- AlAsO4 (F-43m): PBEsol+U calculated band gap 4.04 eV
- La₄AlGa₃ (Cm), +1% biaxial strain in the (001) plane: PBEsol (remark: without LO-TO splitting) highest zone-center phonon 278 cm-1
- K₃ScCl₆ (R-3), +2.4% uniaxial strain along [0001], other dimensions held: HSE12 calculated smallest direct gap 6.388 eV, energy relative to the unstrained cell 1.262 meV/atom, uniaxial stress, positive in tension 0.542 GPa
- CuC₂N₃ (Cmcm), -1% biaxial strain in the (001) plane: TPSS calculated smallest direct gap 2.676 eV
- Co2AgAl (P3m1), +2% uniaxial strain along [1-100]: rMS-RPBEl magnetic moment 0.87 μB/atom
- ScSbO4 (Cmmm), +1.6% uniaxial strain along [010]: r2SCAN (remark: without LO-TO splitting) highest zone-center phonon 773 cm-1
- CsKLuInCl6 (R3): r²SCAN+D3(BJ) (remark: doubtful) hole mass (harmonic mean over directions) 1.069 m_e
- SmTlSe₂ (R-3m): PBEsol lattice constant a 4.238 Å, lattice constant c 22.21 Å, density 7.395 g/cm³, mean distance to the nearest neighbour 2.992 Å [experiment: a = 4.27, c = 23.1 Å (α-NaFeO2 type); SmTlSe2 (monoclinic): density 6.94 g/cm³ (X-ray)]
- NbVN₂ (Pmc2₁): SevenNet-0 (machine-learned potential) lowest optical phonon at the zone centre (negative if imaginary) 87.61 cm⁻¹
- BaIn₂ (P6/mmm): HSE06 volume 36.4 Å³/atom
- MgZn₄Te₅ (I-4): HLE16 electron effective mass 0.18 m_e
- FrRb₃Br₄ (Cmmm): r²SCAN+D3(BJ)+SOC electron effective mass 0.37 m_e